Computed values

Al2InYN4 (I-4, no. 82), neutral Y monovacancy, 40-atom simulation cell / r2SCAN meta-GGA / net spin magnetic moment per cell 3 Bohr magnetons / largest atomic spin magnetic moment 0.521 Bohr magnetons
(11-20)-oriented SnHgSe surface (P3m1, no. 156), t_film = 6.2 Å / TASK / IP 5.04 eV